Calculated properties

At the r²SCAN level, LaNb8O14 in Pbam shows a bulk modulus B0 of 202 GPa. According to r2SCAN+U, Ag2FeNpO6 in C2/m has a mean atomic volume of 12.3 Å³/atom. According to r2SCAN+rVV10, C12H32S2Si4 in P-1 has a mean Bader charge on silicon atoms of 2.16 e, a mean Bader charge on carbon atoms of -0.79 e, a mean Bader charge on hydrogen atoms of 0.03 e and a mean Bader charge on sulfur atoms of -0.01 e. According to r²SCAN, LaPt3As in P4/nmm has a mean ε2 over 800–2500 nm (interband only, no Drude term) of 34. At the r2SCAN+rVV10 level, Rb4La3NpSe8 in R-3m shows a theoretical band gap with SOC of 1.01 eV. According to r2SCAN+rVV10, Rb2HgTeS in P21/m has a single-crystal elastic constant C11 of 23.9 GPa, a single-crystal elastic constant C12 of 12.0 GPa, a single-crystal elastic constant C13 of 10.3 GPa, a single-crystal elastic constant C22 of 42.9 GPa, a single-crystal elastic constant C23 of 13.1 GPa and a single-crystal elastic constant C33 of 20.5 GPa. At the r2SCAN+U level, Fe3(SO4)4·2H2O in P21/c shows a nearest-neighbour bond length d(H–O) of 0.97 Å, a nearest-neighbour bond length d(S–O) of 1.46 Å and a nearest-neighbour bond length d(Fe–O) of 1.96 Å. According to r²SCAN, V4Rh5 in I4/mmm has a (ρλ)_max (worst transport axis) of 20.4 ×10⁻¹⁶ Ω m².